{"formula": "rhombohedral ordered Hg0.25Mg0.75S", "sg": "R3m", "xc": "r2SCAN", "elastic constant C33 [GPa]": 99.03, "elastic constant C44 [GPa]": 16.66, "Poisson's ratio (Hill average)": 0.356, "longitudinal speed of sound in a polycrystal [km/s]": 4.904, "transverse speed of sound in a polycrystal [km/s]": 2.316, "elastic Debye temperature [K]": 271.1}
{"formula": "Y2CuO4", "sg": "I4/mmm", "case": "on the lattice of Ce2CuO4", "xc": "r2SCAN", "elastic constant C33 [GPa]": 209.6, "elastic constant C44 [GPa]": 13.16, "Poisson's ratio (Hill average)": 0.316}
{"formula": "SiSe2", "sg": "I-42d", "xc": "LDA", "elastic constant C33 [GPa]": 44.03, "elastic constant C44 [GPa]": 31.53, "Poisson's ratio (Hill average)": 0.250, "longitudinal speed of sound in a polycrystal [km/s]": 3.369, "transverse speed of sound in a polycrystal [km/s]": 1.944, "elastic Debye temperature [K]": 221.9}
{"formula": "tetragonal Co2Si2V", "sg": "I4/mmm", "xc": "HSE06", "remark": "doubtful: a missing or small moment may come from starting with too little spin, or none", "elastic constant C33 [GPa]": 405.4, "elastic constant C44 [GPa]": 64.04}
{"formula": "tetragonal CGaSc2Y", "sg": "P4/mmm", "xc": "r2SCAN", "elastic constant C33 [GPa]": 225.8, "elastic constant C44 [GPa]": 71.09, "Poisson's ratio (Hill average)": 0.170, "longitudinal speed of sound in a polycrystal [km/s]": 6.863, "transverse speed of sound in a polycrystal [km/s]": 4.326, "elastic Debye temperature [K]": 526.4}
{"formula": "SiBr3", "sg": "R-3", "xc": "r2SCAN+D3(BJ)", "elastic constant C33 [GPa]": 18.27, "elastic constant C44 [GPa]": 2.63, "Poisson's ratio (Hill average)": 0.247}
{"formula": "tetragonal YPt2B2C (yttrium platinum borocarbide)", "sg": "I4/mmm", "xc": "PBEsol", "elastic constant C33 [GPa]": 385.8, "elastic constant C44 [GPa]": 62.42, "Poisson's ratio (Hill average)": 0.323, "longitudinal speed of sound in a polycrystal [km/s]": 5.510, "transverse speed of sound in a polycrystal [km/s]": 2.817, "elastic Debye temperature [K]": 403.3}
{"formula": "rhombohedral AlCo4Hf3", "sg": "R-3m", "case": "lattice fixed to that of Hf3Ru4Al", "xc": "r2SCAN", "elastic constant C33 [GPa]": 229.9, "elastic constant C44 [GPa]": 73.45, "largest spin moment on one atom [μB]": 1.329, "Poisson's ratio (Hill average)": 0.221, "longitudinal speed of sound in a polycrystal [km/s]": 4.609, "transverse speed of sound in a polycrystal [km/s]": 2.760}
{"formula": "hexagonal CoHf3Sb2Zr3", "sg": "P-62m", "xc": "HSE06", "elastic constant C33 [GPa]": 222.0, "elastic constant C44 [GPa]": 100.1, "Poisson's ratio (Hill average)": 0.236, "longitudinal speed of sound in a polycrystal [km/s]": 4.971, "transverse speed of sound in a polycrystal [km/s]": 2.923, "elastic Debye temperature [K]": 351.4}
{"formula": "tetragonal AgBaFTe", "sg": "P4/nmm", "xc": "r2SCAN", "elastic constant C33 [GPa]": 48.99, "elastic constant C44 [GPa]": 16.99, "Poisson's ratio (Hill average)": 0.330, "longitudinal speed of sound in a polycrystal [km/s]": 3.269, "transverse speed of sound in a polycrystal [km/s]": 1.647, "elastic Debye temperature [K]": 188.0}
{"formula": "tetragonal Al3CoNi2", "sg": "P4/mmm", "xc": "PBEsol", "elastic constant C33 [GPa]": 227.6, "elastic constant C44 [GPa]": 136.2, "Poisson's ratio (Hill average)": 0.288, "longitudinal speed of sound in a polycrystal [km/s]": 6.951, "transverse speed of sound in a polycrystal [km/s]": 3.793, "elastic Debye temperature [K]": 556.7}
{"formula": "rhombohedral Cd2MgSe5Sn2", "sg": "R-3m", "xc": "r2SCAN", "elastic constant C33 [GPa]": 96.47, "elastic constant C44 [GPa]": 31.10, "Poisson's ratio (Hill average)": 0.300, "longitudinal speed of sound in a polycrystal [km/s]": 4.070, "transverse speed of sound in a polycrystal [km/s]": 2.176, "elastic Debye temperature [K]": 250.1}
{"formula": "Nb3Ru4In", "sg": "R-3m", "xc": "HSE06", "elastic constant C33 [GPa]": 384.8, "elastic constant C44 [GPa]": 50.36, "Poisson's ratio (Hill average)": 0.370, "longitudinal speed of sound in a polycrystal [km/s]": 5.641, "transverse speed of sound in a polycrystal [km/s]": 2.563, "elastic Debye temperature [K]": 344.2}
{"formula": "tetragonal Fe2SiZn", "sg": "P4/mmm", "xc": "PBEsol", "remark": "doubtful", "elastic constant C33 [GPa]": 268.5, "Poisson's ratio (Hill average)": 0.281, "longitudinal speed of sound in a polycrystal [km/s]": 6.666}
{"formula": "tetragonal AlCd3Pt4", "sg": "I4/mmm", "xc": "PBEsol", "elastic constant C33 [GPa]": 242.3, "elastic constant C44 [GPa]": 71.13, "Poisson's ratio (Hill average)": 0.342, "longitudinal speed of sound in a polycrystal [km/s]": 4.189, "transverse speed of sound in a polycrystal [km/s]": 2.051, "elastic Debye temperature [K]": 271.8}
{"formula": "trigonal ordered Ge0.2Si0.8C", "sg": "P3m1", "xc": "PBEsol", "elastic constant C33 [GPa]": 523.0, "elastic constant C44 [GPa]": 150.8, "Poisson's ratio (Hill average)": 0.176, "Vickers hardness (empirical estimate) [GPa]": 26.80, "longitudinal speed of sound in a polycrystal [km/s]": 10.87, "transverse speed of sound in a polycrystal [km/s]": 6.814}